A Cl atom (bonded to Al, and to Hf of the surface; one of 2 alike) of intact adsorbed AlCl3 on bare (-111) surface of monoclinic HfO2 (surface coverage 0.76 nm⁻²) was studied in PBEsol ΔSCF on r2SCAN+rVV10 geometries (remark: not checked against measurements), where its Cl 2p3/2 BE shift (reference: Cl attached to Al in AlCl3 vapor) equals -1.89 eV.

Within RPBE, O diffusion along the coincident-site Ir(111)/TaN(0001) heterointerface (N-terminated, WC-type TaN) (16:13 surface unit cells, twist angle 13.9°, in-plane strain in TaN of 2.7% and 2.7%) (remark: the same calculation in r2SCAN missed its lab check; an idealized interface) is found to have an energy of substitutional O relative to the lowest-energy O configuration there of 0.35 eV.

Within rev-vdW-DF2, an ordered monolayer of the carboxylic acid C13H26O2 (R-COOH → RCOO* + H*, R = dodecyl, H* on a surface anion) on clean rutile TiO2(110) (remark: not checked against measurements; sensitive to the slab's thickness; a small difference, which magnifies errors) is found to have a grafting energy per additional molecule between grafting densities of 2.61 and 3.49 nm⁻² (negative = favourable) of -2.4 eV.

the reaction Rh(acac)(cod)* → Rh(cyclo[CCH2CH2CHCHCH2CH2CH])(acac)* + H* on Rh(211) precovered with 11.2 B per nm² (1.78 nm² cell, acac: acetylacetonate, cod: 1,5-cyclooctadiene) was studied in rev-vdW-DF2 (remark: this method missed its lab check on clean surfaces' barriers), where its TS energy vs. gas-phase reactant equals -2.46 eV.

Within HSE06-D3(BJ) on r2SCAN+rVV10 geometries, a parallel bilayer of GaSe-type InS on SnSe2 midway between AbC AbbA and AbC BccB stacking (sites lettered from the bottom, anions in capitals, strained to a common lattice) (remark: not checked against measurements) is found to have an out-of-plane potential difference (top minus bottom, in vacuum) of 1.6 mV.

A Si atom (bonded to 1 O at 1.67 Å, 1 N at 1.71 Å and 2 Si at 2.34 Å; bonded to the added N; 1.2 Å into the Si from the interface) at a regular Si-Si bond with added NH (charge 0; 0.8 Å into the Si from the interface) in a stack of N-incorporated SiO2 on Si(001) was studied in HSE06 ΔSCF (remark: atoms' shifts narrowly missed their lab check; one small model of the interface; the frozen core made Si's shifts 12% too large in test molecules), where its ΔE_B(Si 2p) referenced to the mean E_B inside the Si without the defect equals 1.41 eV.

N on O's site next to Si on Al's site in rhombohedral LaAlO3 [R-3c] (charge +1, C1 symmetry, atom: the defect's N, with 1 Si, 1 Al and 3 La as neighbours) was studied in r²SCAN, where its Einstein wavenumber ν̃_E in the stiffest direction with the remaining atoms held fixed equals 653 cm^-1, its single-atom vibrational frequency along the axis of intermediate stiffness with all other atoms frozen equals 475 cm^-1 and its Einstein-oscillator wavenumber ν̃_E for one atom vibrating along its axis of smallest force constant in an otherwise rigid lattice equals 394 cm^-1.

Within HSE, beryllium at an interstitial site (Be_i) in silicon (charge +1, spin 1/2, about D3d symmetry, nucleus: Si with 4 Si at 2.35 to 2.36 Å, 5.92 Å from the atom with the most spin, mean of 2 alike) (remark: rough, as it's sensitive to the k-mesh; the isotropic part lacks core polarization) is found to have a weakest principal silicon-29 hyperfine coupling of -5.12 MHz, an intermediate-magnitude principal value of the ²⁹Si hyperfine tensor of -5.12 MHz and a silicon-29 hyperfine interaction along the principal axis of strongest coupling of -7.02 MHz.

The band of the bend of OH bonded to In (mixed with the torsion of OH bonded to Si; the higher in wavenumber of 2 such; one mode per cell) at the reacting site after the step In-O-H* + HfCl4 → In-O-HfCl3* + HCl (earlier: InMe3 binds at O-H and loses Me as CH4, then H2O replaces the grafted group's Me with OH, releasing CH4 (twice)) on SiO2(101) (α-cristobalite, 4.9 single silanols/nm²) (cell area 1.6 nm²) was studied in r2SCAN+rVV10 (remark: the product may have lower forms), where its weight of the assigned motion in the band equals 42 %.

Within r2SCAN+rVV10, the band of the O-H stretch of hydrogen-bonded OH bonded to two Al (the 3rd highest in wavenumber of 4 such; one mode per cell) at the reacting site after the step O-H* + (O)2HfCl2* → (O)3HfCl* + HCl (earlier: HfCl4 binds at O-H and loses Cl as HCl, then the grafted group loses Cl as HCl to another O-H) on hydroxylated α-Al2O3(0001) surface with 15.3 bridging OH groups per nm² (cell area 1.4 nm²) (remark: not checked against measurements; the product may have lower forms) is found to have an infrared intensity per cell for polarization perpendicular to the surface of 0.7 km/mol.

Within ωB97M-V/SMD//B3LYP-D4, aqueous-phase oxidation by peroxyacetic acid of the Si-Si bond in silicon modeled as a SiF3-SiH(SiH3)2 cluster (reactants plus 3 explicit H2O, etchant conc. 1 M, multistep oxidative route) (remark: this method missed its lab check) is found to have a Gibbs free energy of the reactant complex relative to the separated reactants at 25 °C of 23.3 kJ/mol, a free energy of TS1 (Si–O formation with H transfer) relative to the isolated reactants at 25 °C of 30.8 kJ/mol, a G(adduct intermediate) − G(separated reactants) at 25 °C of 22.7 kJ/mol, a relative free energy of TS2 with respect to the isolated reactants (2 Si-O bonds formed, Si-Si and O-O bonds broken, at 25 °C) of 48.9 kJ/mol and a Gibbs energy ΔG of the post-reactive complex relative to the reactants at infinite separation (25 °C) of -506.7 kJ/mol.

Within LDA, Pca2₁ HfO2 with 6.25% Y on cation sites and 3.12% H on anion sites (unstressed, one Hf30Y2O62H2 SQS, uniform polarization inversion, SA-type oxygen displacement across the cation planes, Pbcm structure on the path) (remark: the same calculation in r2SCAN+rVV10 missed its lab check; real films switch at far lower fields) is found to have an E_c (intrinsic, max. path slope, forward) of 20.6 MV/cm and an intrinsic coercive field from max. dE/dP along the path, backward switching of 20.7 MV/cm.

An indium-on-phosphorus antisite defect (InP) in indium(III) phosphide (charge state +4) was studied in r²SCAN, where its 3-atom average of the P net atomic charge (Bader) at 5.0 Å from the defect center equals -0.80 e.

gaseous BCl2(hfac) (name: dichloro(hexafluoroacetylacetonato)borane) was studied in binary-encounter-Bethe (BEB) theory on G0W0 levels//ωB97X-D3(BJ) (remark: not checked against measurements), where its Maxwellian-averaged ionization rate coefficient at an electron temperature of 2 eV equals 2.6e-16 m³/s, its Maxwellian-averaged ionization rate coefficient at an electron temperature of 3 eV equals 2.6e-15 m³/s, its Maxwellian-averaged ionization rate coefficient at an electron temperature of 5 eV equals 2.1e-14 m³/s and its Maxwellian-averaged ionization rate coefficient at an electron temperature of 10 eV equals 1.3e-13 m³/s.

Ru on Mo's site at the ⟨100⟩ edge dislocation in Mo [Im-3m] (Burgers vector ⟨100⟩, line along ⟨011⟩, glide plane (011), one defect per 8.9 Å of line) was studied in GGA-PBEsol (remark: the same calculation in r2SCAN missed its lab check in other metals), where its binding energy to the dislocation (positive = attractive) equals 1.19 eV.

Within r²SCAN, a Ga atom (neighbours O at 1.83, 1.86, 2.00 and 2.19 Å; H at 1.67 Å; nearest metal Ga at 2.96 Å; 1.67 Å from the defect) at an O vacancy holding one H (charge 0; as H on metal; the missing O was bonded to 2 Ga and 1 Zn; nearest metals Zn at 1.7 Å, Ga at 2.1 Å, Ga at 2.1 Å, Ga at 3.4 Å and Zn at 3.4 Å) in a-Ga-Zn-O (cation ratio Ga:Zn = 1:2) (remark: not checked against measurements; a learned potential made the glass; it may ionize in a larger cell; this method's Ga and In couplings were 30 to 70% too small in two measured radicals; the isotropic part lacks core polarization; this form is never the stable one in HSE06) is found to have a ⁶⁹Ga isotropic hyperfine coupling constant of 379 MHz, a principal ⁶⁹Ga hyperfine coupling constant of smallest magnitude of 360 MHz, a ⁶⁹Ga hyperfine principal value (intermediate in magnitude) of 361 MHz and a ⁶⁹Ga hyperfine tensor eigenvalue of greatest magnitude of 417 MHz.